First-principles data

Formula, System, Theory, Remark, Result
Al(CH3)2ClI(ads) → Al(CH3)2Cl(ads) + I(ads) on Al/Cu-terminated η2-CuAl(001) in the b < c < a axis setting, -, rev-vdW-DF2, this method puts whole depositions too far uphill, reaction energy (each species adsorbed separately) -0.37 eV
Si3H8* → SiH3SiH2* + SiH3* on Si-terminated TaSi2(10-12) with 11.8 preadsorbed Si atoms/nm², periodic surface cell of 1.53 square nanometres, r2SCAN+rVV10//rev-vdW-DF2, not checked against measurements, reaction energy (each species adsorbed separately) -1.66 eV
the reaction TiI4* + SiCl3* → TiI3* + SiCl3I* on Si/Ti-terminated C54-TiSi2(131) (axes a < b < c), -, optB88-vdW//rev-vdW-DF2, this method puts whole depositions too far uphill; an adsorbate has partly split, reaction energy (each species adsorbed separately) 0.56 eV
"AlN(10-10) with all top-layer Al and N atoms singly terminated by OH and H, respectively", "etch step *NH + HCl(g) → Cl (held as an anion, near the surface but with no covalent bond to it) + *NH-H (HCl splitting its H-Cl bond), lateral cell size: 0.93 nm²", HSE06-D3(BJ)//r2SCAN+rVV10, "not checked against measurements; other bonds change too; the surface is metastable, as it has a lower form", reaction energy (from the separated reactants to the product) -0.83 eV
"O atom transfer from adsorbed CH3N(CH3)CH2C(CH3)O to the Al-terminated NiAl(100) surface, leaving CH3CCH2N(CH3)CH3*", -, optB88-vdW//rev-vdW-DF2, not checked against measurements, reaction energy (each species adsorbed separately) -1.14 eV
reaction TiCp2* → Ti(Cp)* + (Cp)* on Si-terminated TiSi(210) (axes b < c < a), -, r2SCAN+rVV10//rev-vdW-DF2, this method puts whole depositions too far uphill; the surface itself rearranges, reaction energy (each species adsorbed separately) -0.20 eV
amorphous CaMgSi2O6, "reaction Ca-O + NH3 → Ca-NH2 + H-O of one molecule with one Ca-O bond, at one 2.44 Å bond picked as typical, with the attacked Ca bonded to 5 O, and the leaving O to 1 Si, 1 Mg and 2 Ca at angles of 90°, 95° and 123° to the bond", PBE0-D3(BJ) on r2SCAN+rVV10 geometries, the same calculation in r2SCAN+rVV10 missed its lab check on reaction energies; a learned potential made the glass; other bonds change too; the search is unsure in glasses with a metal, "reaction energy (from the free gas and the empty glass, negative if favourable) 1.60 eV"
bare bixbyite In2O3(111), "etch step *OH + *OH → *O + H2O(g) (H2O forming from OH and a neighbouring OH; once the site has reacted with 2 HCl), 1.78 nm² cell", r2SCAN+rVV10, not checked against measurements; other bonds change too; the initial surface may have a lower form, "reaction energy (to the separated products, at the best site found) 2.24 eV"
OH-terminated anatase TiO2(001) with 4.7 terminal OH groups per nm², "reaction O-TiCl3* + H2O → O-TiCl2(OH)* + HCl (co-reactant's ligand exchange; following O-H* + TiCl4 → O-TiCl3* + HCl; the grafted Ti is bonded to one O and one OH of the surface), 1.28 nm² simulation cell", ωB97M-V//r2SCAN+rVV10, not checked against measurements, "reaction energy (from the separated reactants to the separated products, at the best site found) -0.43 eV"
elementary step SiICH2CHCH2* → CH2CHCH2* + SiI* on CoSi2(110) with mixed Co/Si termination, -, RPBE//rev-vdW-DF2, not checked against measurements; the surface itself rearranges, reaction energy (each species adsorbed separately) -0.15 eV
dissociation of adsorbed Ta(CH3O)4(NH) to adsorbed Ta(CH3O)3(NH) and CH3O on N-terminated ε-TaN(10-11), -, RPBE//rev-vdW-DF2, this method puts whole depositions too far uphill, reaction energy (each species adsorbed separately) -1.26 eV
the reaction SiH2I2* → SiH2I* + I* on Co/Si-terminated CoSi(100) precovered with 20.5 Co per nm², 1.17 nm² cell, rev-vdW-DF2, not checked against measurements; an adsorbed state may be short-lived; it may split as it lands, reaction energy (each species adsorbed separately) -2.57 eV
the reaction SiC(CH3)(NCH3)2* → Me-amd* + Si* on Co(0001), "Me-amd: N,N'-dimethylacetamidinate", r2SCAN+rVV10//rev-vdW-DF2, not checked against measurements, reaction energy (each species adsorbed separately) -0.81 eV
the reaction N2O* → NO* + N* on Ru(0001) precovered with 1.9 chd per nm², "1.59 nm² cell, chd: 1,3-cyclohexadiene", rev-vdW-DF2, not checked against measurements, reaction energy (each species adsorbed separately) -1.92 eV
"H atom transfer from adsorbed CH3CH2CH2N(CH3)CH3 to the Al-terminated Ni2Al3(10-11) surface, leaving CH3CHCH2N(CH3)CH3*", -, rev-vdW-DF2, not checked against measurements, reaction energy (each species adsorbed separately) -0.67 eV
the reaction CH2CH* + O* → CH2C* + OH* on Ir(100), -, RPBE//rev-vdW-DF2, not checked against measurements, reaction energy (each species adsorbed separately) -0.33 eV
surface reaction CH3OH_ads → CH3O_ads + H_ads on Rh(211) with 2.8 × 10¹⁴ cm⁻² of preadsorbed CH2CHCH2, periodic surface cell of 1.07 square nanometres, r2SCAN+rVV10//rev-vdW-DF2, not checked against measurements; the slab's lower magnetic state isn't used, reaction energy (each species adsorbed separately) -0.33 eV
hydroxylated α-Al2O3(0001) with 15.3 bridging OH/nm², "reaction O-H* + O-AlMe(OiPr)* → (O)2Al(OiPr)* + CH4 (later ligand exchange; following O-H* + AlMe2(OiPr) → O-AlMe(OiPr)* + CH4; the grafted Al is bonded to one O and one OH of the surface), 1.37 nm² simulation cell", r2SCAN+rVV10, not checked against measurements, "reaction energy (to the separated products, at the best site found) -1.33 eV"
α-cristobalite SiO2(101) surface with 4.9 single silanol groups/nm², "reaction O-Ta(NMe2)4* + OH → O-Ta(NMe2)3(NMeCH2)* + H2O (hydrogen abstraction by a radical; following O-H* + Ta(NMe2)5 → O-Ta(NMe2)4* + HNMe2; the grafted Ta is bonded to one O of the surface), computational cell spanning 1.63 nm^2", RPBE//r2SCAN+rVV10, not checked against measurements, "reaction energy (from the separated reactants to the separated products) -1.54 eV; reaction energy (from the separated reactants to the adsorbed products, before desorption) -1.60 eV; desorption energy of the gaseous product 0.06 eV"
dissociation of adsorbed SiI2CH3 into adsorbed SiICH3 and I on the Si/Ti-terminated Ti5Si3(0001) surface, -, r2SCAN+rVV10//rev-vdW-DF2, "not checked against measurements; run without spin, with rev-vdW-DF2's change with spin added; the program warned about an electronic state", reaction energy (each species adsorbed separately) -1.29 eV
surface reaction SiH2Cl2* → SiHCl2* + H* over NiSi(111) (Ni/Si termination) at a Me-amd coverage of 1.9 per nm², "1.54 nm² cell, Me-amd: N,N'-dimethylacetamidinate", rev-vdW-DF2, "not checked against measurements; an adsorbed state may be short-lived; the layer rearranges into a higher form than its reference, and a lower one may exist; the search may have missed a lower arrangement of the layer", reaction energy (each species adsorbed separately) -1.15 eV
"H-saturated diamond(100)-(2×1) dimer rows, one H per dimer atom", "etch step (*C)2(*CH)CH → the surface without it + CH2(g) (CH2 leaving, with its neighbour's H), in-plane supercell area: 1.01 nm2", RPBE//r2SCAN+rVV10, r2SCAN+rVV10 missed its lab check on desorption; for the first to leave a perfect terrace; its electronic state is in doubt; other bonds change too, reaction energy (to the separated products) 9.73 eV
(0001) face of 4H-SiC with one hydrogen atom bonded to every surface silicon atom, "etch step (*C)SiH3 + *Si-H → *C-*Si + SiH4(g), where the two that stay were already bonded before the step (SiH4 leaving, with a neighbour's H; once the site has reacted with 2 H2), lateral cell size: 0.98 nm²", r2SCAN+rVV10, this method missed its lab check on desorption; may include the relief of strain in an etched pit; on the hexagonally stacked one of this polytype's two terraces, reaction energy (to the separated products) 1.18 eV
amorphous SiO2 with one OH group to six Si (modelled as Si36O75H6), "reaction Si-O + HBr → Si-Br + H-O of one molecule with one Si-O bond, mean over 3 typical bonds", rev-vdW-DF2 on r2SCAN+rVV10 geometries, the same calculation in r2SCAN+rVV10 missed its lab check on reaction energies; the glass is a bond-switching model; at some sites the attacked bond doesn't fully break, "reaction energy (from the free gas and the empty glass, negative if favourable) 1.15 eV"